Compound	Symmetry	Case	Theory	Work function [eV]
tetragonal FePt4Pd4	I4/mmm	(110) facet, 11.6 Å thick	DFT (r2SCAN)	5.1